DFT results

AlH(CH₃)₂ on Al/Rh-terminated RhAl(110) with 15.8 preadsorbed Al atoms/nm², surface cell area 1.01 nm²
functional: RPBE//rev-vdW-DF2
remark: the same calculation in rev-vdW-DF2 missed its lab check on clean surfaces
adsorbate binding energy (negative = attractive): -0.84 eV

Ge monomer on bare GaAs(110)
functional: transition-state theory on PBEsol with r2SCAN+rVV10's prefactor
remark: the same calculation in r2SCAN+rVV10 missed its lab check on barriers
single-path hopping rate in the second most favourable direction at 25 °C: 0.00042 s⁻¹
single-path hopping rate in the second most favourable direction at 100 °C: 0.60 s⁻¹
single-path hopping rate in the second most favourable direction at 250 °C: 2300 s⁻¹
single-path hopping rate in the second most favourable direction at 400 °C: 230000 s⁻¹

amorphous In-Zn mixed oxide with a molar In-to-Zn ratio of 1:5, O atom (neighbours Zn at 2.00 Å (which has 5 O), Zn at 2.01 Å (4 O), Zn at 2.11 Å (5 O), Zn at 2.12 Å (4 O), In at 2.24 Å (6 O); 3.9 Å from the defect) at interstitial H (charge -1; as H on metal; nearest metals Zn at 1.6 Å, Zn at 1.7 Å, Zn at 2.9 Å, Zn at 3.2 Å and Zn at 3.2 Å)
functional: r2SCAN
remark: such values missed their lab check; a learned potential made the glass; usually not the lowest form at this charge; includes a lasting rearrangement of the glass; the sign means little, as η is near 1
¹⁷O C_Q: -2.27 MHz
quadrupole asymmetry parameter η: 0.94

clean InP(110), Cl atom (bonded to Mo; Cl-Mo 2.42 Å) of intact adsorbed MoO2Cl2, θ = 0.68 nm⁻²
functional: r2SCAN on r2SCAN+rVV10 geometries
remark: less sure, as electrons probably drifted into a level that the hole pulls down
Bader charge on core-ionised Cl, counting the hole's positive charge: 0.04 e
Bader electrons gained by the adsorbate upon core-hole creation (overestimates the charge transfer): 0.32